crystal; symmetry; case; method; remark; result; experiment
Zn2Pt2SnO8; Pnnm; temperature: 300; r2SCAN; -; "lattice thermal conductivity along the most conductive direction at 300 K (BTE, r2SCAN) 39.08 W/(m·K); isotopically pure average lattice thermal conductivity at 300 K (r2SCAN, BTE) 19.51 W/(m·K); τ_4ph⁻¹/τ_tot⁻¹ for heat-carrying modes (r2SCAN-BTE, T = 300 K) 8.2 %; phonon mean-free-path at a normalised accumulated thermal conductivity of 0.5 at 300 K (Peierls–Boltzmann equation, r²SCAN) 106.0 nm; a-axis lattice thermal conductivity at 300 K (r2SCAN, phonon BTE) 11.76 W/(m·K); lattice thermal conductivity along the b axis at 300 K (BTE, r2SCAN) 6.14 W/(m·K)"; -
LaSbSiO6; P-6c2; temperature: 300; r2SCAN; -; "lattice thermal conductivity along the most conductive direction at 300 K (BTE, r2SCAN) 12.85 W/(m·K); isotopically pure average lattice thermal conductivity at 300 K (r2SCAN, BTE) 12.67 W/(m·K); τ_4ph⁻¹/τ_tot⁻¹ for heat-carrying modes (r2SCAN-BTE, T = 300 K) 2.9 %; phonon mean-free-path at a normalised accumulated thermal conductivity of 0.5 at 300 K (Peierls–Boltzmann equation, r²SCAN) 50.1 nm; a-axis lattice thermal conductivity at 300 K (r2SCAN, phonon BTE) 12.85 W/(m·K); lattice thermal conductivity along the b axis at 300 K (BTE, r2SCAN) 12.85 W/(m·K)"; -
NaCaI3; Fddd; -; r2SCAN; -; lattice thermal conductivity along the most conductive direction at 300 K (BTE, r2SCAN) 0.65 W/(m·K); -
MgPtO3; R-3; temperature: 300; r2SCAN; -; "lattice thermal conductivity along the most conductive direction at 300 K (BTE, r2SCAN) 24.73 W/(m·K); isotopically pure average lattice thermal conductivity at 300 K (r2SCAN, BTE) 21.28 W/(m·K); τ_4ph⁻¹/τ_tot⁻¹ for heat-carrying modes (r2SCAN-BTE, T = 300 K) 4.3 %; phonon mean-free-path at a normalised accumulated thermal conductivity of 0.5 at 300 K (Peierls–Boltzmann equation, r²SCAN) 73.6 nm; a-axis lattice thermal conductivity at 300 K (r2SCAN, phonon BTE) 24.73 W/(m·K); lattice thermal conductivity along the b axis at 300 K (BTE, r2SCAN) 24.73 W/(m·K)"; -
orthorhombic TaTlS₃; No. 62; temperature: 300; r2SCAN+rVV10; -; "lattice thermal conductivity along the most conductive direction at 300 K (BTE, r2SCAN) 3.21 W/(m·K); isotopically pure average lattice thermal conductivity at 300 K (r2SCAN, BTE) 1.48 W/(m·K); τ_4ph⁻¹/τ_tot⁻¹ for heat-carrying modes (r2SCAN-BTE, T = 300 K) 17.0 %; phonon mean-free-path at a normalised accumulated thermal conductivity of 0.5 at 300 K (Peierls–Boltzmann equation, r²SCAN) 5.3 nm; a-axis lattice thermal conductivity at 300 K (r2SCAN, phonon BTE) 0.65 W/(m·K); lattice thermal conductivity along the b axis at 300 K (BTE, r2SCAN) 3.21 W/(m·K)"; -
orthorhombic AuSbTe; No. 19; -; r2SCAN+rVV10; -; lattice thermal conductivity along the most conductive direction at 300 K (BTE, r2SCAN) 2.35 W/(m·K); -
rhombohedral Mo₂WMgN₆; No. 160; temperature: 300; r2SCAN; -; "lattice thermal conductivity along the most conductive direction at 300 K (BTE, r2SCAN) 99.05 W/(m·K); isotopically pure average lattice thermal conductivity at 300 K (r2SCAN, BTE) 95.50 W/(m·K); τ_4ph⁻¹/τ_tot⁻¹ for heat-carrying modes (r2SCAN-BTE, T = 300 K) 1.7 %; phonon mean-free-path at a normalised accumulated thermal conductivity of 0.5 at 300 K (Peierls–Boltzmann equation, r²SCAN) 115.7 nm; a-axis lattice thermal conductivity at 300 K (r2SCAN, phonon BTE) 99.05 W/(m·K); lattice thermal conductivity along the b axis at 300 K (BTE, r2SCAN) 99.05 W/(m·K)"; -
monoclinic Sn₂In₆Cd₂AsP₉; No. 5; temperature: 300; r2SCAN+rVV10; -; "lattice thermal conductivity along the most conductive direction at 300 K (BTE, r2SCAN) 22.42 W/(m·K); isotopically pure average lattice thermal conductivity at 300 K (r2SCAN, BTE) 21.54 W/(m·K); τ_4ph⁻¹/τ_tot⁻¹ for heat-carrying modes (r2SCAN-BTE, T = 300 K) 19.0 %; phonon mean-free-path at a normalised accumulated thermal conductivity of 0.5 at 300 K (Peierls–Boltzmann equation, r²SCAN) 393.4 nm; a-axis lattice thermal conductivity at 300 K (r2SCAN, phonon BTE) 18.55 W/(m·K); lattice thermal conductivity along the b axis at 300 K (BTE, r2SCAN) 21.99 W/(m·K)"; -
orthorhombic AlYO₃; No. 62; temperature: 300, grain: 20; r2SCAN; -; "lattice thermal conductivity along the most conductive direction at 300 K (BTE, r2SCAN) 12.41 W/(m·K); isotopically pure average lattice thermal conductivity at 300 K (r2SCAN, BTE) 11.41 W/(m·K); τ_4ph⁻¹/τ_tot⁻¹ for heat-carrying modes (r2SCAN-BTE, T = 300 K) 3.0 %; phonon mean-free-path at a normalised accumulated thermal conductivity of 0.5 at 300 K (Peierls–Boltzmann equation, r²SCAN) 87.1 nm; a-axis lattice thermal conductivity at 300 K (r2SCAN, phonon BTE) 9.99 W/(m·K); lattice thermal conductivity along the b axis at 300 K (BTE, r2SCAN) 12.41 W/(m·K)"; thermal conductivity = 11 W/(m K) (orthorhombic)
Tl2InGaTe4; P42/mcm; -; r2SCAN+rVV10; -; lattice thermal conductivity along the most conductive direction at 300 K (BTE, r2SCAN) 1.06 W/(m·K); -
tetragonal Fe₂YLuLi₂H₁₂; No. 115; -; r2SCAN; -; lattice thermal conductivity along the most conductive direction at 300 K (BTE, r2SCAN) 5.28 W/(m·K); -
cubic Cr₄InCuS₈; No. 216; temperature: 300; r2SCAN; without scattering by spins; "lattice thermal conductivity along the most conductive direction at 300 K (BTE, r2SCAN) 12.47 W/(m·K); isotopically pure average lattice thermal conductivity at 300 K (r2SCAN, BTE) 12.54 W/(m·K); a-axis lattice thermal conductivity at 300 K (r2SCAN, phonon BTE) 12.47 W/(m·K); lattice thermal conductivity along the b axis at 300 K (BTE, r2SCAN) 12.47 W/(m·K); lattice thermal conductivity κL in the c direction at 300 K from the phonon BTE with the r2SCAN functional 12.47 W/(m·K)"; -
monoclinic Zr₃Ga₄O₁₂; No. 12; temperature: 300; r2SCAN; -; "lattice thermal conductivity along the most conductive direction at 300 K (BTE, r2SCAN) 9.71 W/(m·K); isotopically pure average lattice thermal conductivity at 300 K (r2SCAN, BTE) 6.78 W/(m·K); τ_4ph⁻¹/τ_tot⁻¹ for heat-carrying modes (r2SCAN-BTE, T = 300 K) 7.0 %; phonon mean-free-path at a normalised accumulated thermal conductivity of 0.5 at 300 K (Peierls–Boltzmann equation, r²SCAN) 35.8 nm; a-axis lattice thermal conductivity at 300 K (r2SCAN, phonon BTE) 6.18 W/(m·K); lattice thermal conductivity along the b axis at 300 K (BTE, r2SCAN) 9.71 W/(m·K)"; -
triclinic Nb₃NiBiPb₃O₁₃; No. 1; temperature: 300; r2SCAN; without scattering by spins; "lattice thermal conductivity along the most conductive direction at 300 K (BTE, r2SCAN) 1.10 W/(m·K); isotopically pure average lattice thermal conductivity at 300 K (r2SCAN, BTE) 1.05 W/(m·K); a-axis lattice thermal conductivity at 300 K (r2SCAN, phonon BTE) 1.07 W/(m·K); lattice thermal conductivity along the b axis at 300 K (BTE, r2SCAN) 1.02 W/(m·K); lattice thermal conductivity κL in the c direction at 300 K from the phonon BTE with the r2SCAN functional 1.03 W/(m·K)"; -
Ca6N2Te3; R-3c; -; r2SCAN+rVV10; -; lattice thermal conductivity along the most conductive direction at 300 K (BTE, r2SCAN) 3.38 W/(m·K); -
2H-WSeS; No. 186; temperature: 300; r2SCAN+rVV10; -; "lattice thermal conductivity along the most conductive direction at 300 K (BTE, r2SCAN) 87.74 W/(m·K); isotopically pure average lattice thermal conductivity at 300 K (r2SCAN, BTE) 64.19 W/(m·K); τ_4ph⁻¹/τ_tot⁻¹ for heat-carrying modes (r2SCAN-BTE, T = 300 K) 2.2 %; phonon mean-free-path at a normalised accumulated thermal conductivity of 0.5 at 300 K (Peierls–Boltzmann equation, r²SCAN) 225.8 nm; a-axis lattice thermal conductivity at 300 K (r2SCAN, phonon BTE) 87.74 W/(m·K); lattice thermal conductivity along the b axis at 300 K (BTE, r2SCAN) 87.74 W/(m·K)"; -
monoclinic CuAsTeSe; No. 14; temperature: 300; r2SCAN+rVV10; -; "lattice thermal conductivity along the most conductive direction at 300 K (BTE, r2SCAN) 3.85 W/(m·K); isotopically pure average lattice thermal conductivity at 300 K (r2SCAN, BTE) 2.81 W/(m·K); τ_4ph⁻¹/τ_tot⁻¹ for heat-carrying modes (r2SCAN-BTE, T = 300 K) 11.8 %; phonon mean-free-path at a normalised accumulated thermal conductivity of 0.5 at 300 K (Peierls–Boltzmann equation, r²SCAN) 27.9 nm; a-axis lattice thermal conductivity at 300 K (r2SCAN, phonon BTE) 0.91 W/(m·K); lattice thermal conductivity along the b axis at 300 K (BTE, r2SCAN) 3.85 W/(m·K)"; -
TlRh5S8; P-1; temperature: 300; r2SCAN; -; "lattice thermal conductivity along the most conductive direction at 300 K (BTE, r2SCAN) 3.90 W/(m·K); isotopically pure average lattice thermal conductivity at 300 K (r2SCAN, BTE) 2.05 W/(m·K); τ_4ph⁻¹/τ_tot⁻¹ for heat-carrying modes (r2SCAN-BTE, T = 300 K) 7.7 %; phonon mean-free-path at a normalised accumulated thermal conductivity of 0.5 at 300 K (Peierls–Boltzmann equation, r²SCAN) 6.7 nm; a-axis lattice thermal conductivity at 300 K (r2SCAN, phonon BTE) 3.90 W/(m·K); lattice thermal conductivity along the b axis at 300 K (BTE, r2SCAN) 1.03 W/(m·K)"; -
trigonal Ga₃In₄N₇; No. 144; temperature: 300, grain: 20; r2SCAN; -; "lattice thermal conductivity along the most conductive direction at 300 K (BTE, r2SCAN) 37.83 W/(m·K); isotopically pure average lattice thermal conductivity at 300 K (r2SCAN, BTE) 37.83 W/(m·K); τ_4ph⁻¹/τ_tot⁻¹ for heat-carrying modes (r2SCAN-BTE, T = 300 K) 3.0 %; phonon mean-free-path at a normalised accumulated thermal conductivity of 0.5 at 300 K (Peierls–Boltzmann equation, r²SCAN) 409.1 nm; a-axis lattice thermal conductivity at 300 K (r2SCAN, phonon BTE) 36.96 W/(m·K); lattice thermal conductivity along the b axis at 300 K (BTE, r2SCAN) 36.96 W/(m·K)"; -
cubic Al₄ZnMgS₈; No. 216; temperature: 300; r2SCAN; -; "lattice thermal conductivity along the most conductive direction at 300 K (BTE, r2SCAN) 9.73 W/(m·K); isotopically pure average lattice thermal conductivity at 300 K (r2SCAN, BTE) 9.85 W/(m·K); τ_4ph⁻¹/τ_tot⁻¹ for heat-carrying modes (r2SCAN-BTE, T = 300 K) 3.8 %; phonon mean-free-path at a normalised accumulated thermal conductivity of 0.5 at 300 K (Peierls–Boltzmann equation, r²SCAN) 95.9 nm; a-axis lattice thermal conductivity at 300 K (r2SCAN, phonon BTE) 9.73 W/(m·K); lattice thermal conductivity along the b axis at 300 K (BTE, r2SCAN) 9.73 W/(m·K)"; -
La2ScGaO6; P21/c; temperature: 300; r2SCAN; -; "lattice thermal conductivity along the most conductive direction at 300 K (BTE, r2SCAN) 5.30 W/(m·K); isotopically pure average lattice thermal conductivity at 300 K (r2SCAN, BTE) 4.71 W/(m·K); τ_4ph⁻¹/τ_tot⁻¹ for heat-carrying modes (r2SCAN-BTE, T = 300 K) 5.3 %; phonon mean-free-path at a normalised accumulated thermal conductivity of 0.5 at 300 K (Peierls–Boltzmann equation, r²SCAN) 61.4 nm; a-axis lattice thermal conductivity at 300 K (r2SCAN, phonon BTE) 5.26 W/(m·K); lattice thermal conductivity along the b axis at 300 K (BTE, r2SCAN) 4.01 W/(m·K)"; -
orthorhombic TiAlScBeO₆; No. 33; -; r2SCAN; -; lattice thermal conductivity along the most conductive direction at 300 K (BTE, r2SCAN) 3.24 W/(m·K); -
orthorhombic Sn₂Pb₄Sb₂O₁₃; No. 20; temperature: 300; r2SCAN; -; "lattice thermal conductivity along the most conductive direction at 300 K (BTE, r2SCAN) 1.42 W/(m·K); isotopically pure average lattice thermal conductivity at 300 K (r2SCAN, BTE) 1.31 W/(m·K); τ_4ph⁻¹/τ_tot⁻¹ for heat-carrying modes (r2SCAN-BTE, T = 300 K) 25.0 %; phonon mean-free-path at a normalised accumulated thermal conductivity of 0.5 at 300 K (Peierls–Boltzmann equation, r²SCAN) 2.1 nm; a-axis lattice thermal conductivity at 300 K (r2SCAN, phonon BTE) 1.27 W/(m·K); lattice thermal conductivity along the b axis at 300 K (BTE, r2SCAN) 1.24 W/(m·K)"; -
zinc-blende GaN; F-43m; temperature: 300; r2SCAN; -; "lattice thermal conductivity along the most conductive direction at 300 K (BTE, r2SCAN) 224.03 W/(m·K); isotopically pure average lattice thermal conductivity at 300 K (r2SCAN, BTE) 322.93 W/(m·K); τ_4ph⁻¹/τ_tot⁻¹ for heat-carrying modes (r2SCAN-BTE, T = 300 K) 6.0 %; phonon mean-free-path at a normalised accumulated thermal conductivity of 0.5 at 300 K (Peierls–Boltzmann equation, r²SCAN) 290.3 nm; a-axis lattice thermal conductivity at 300 K (r2SCAN, phonon BTE) 224.03 W/(m·K); lattice thermal conductivity along the b axis at 300 K (BTE, r2SCAN) 224.03 W/(m·K)"; GaN (wurtzite, P63mc): thermal conductivity = 215 W/(m K) (in the basal plane, low defect density, natural isotopes)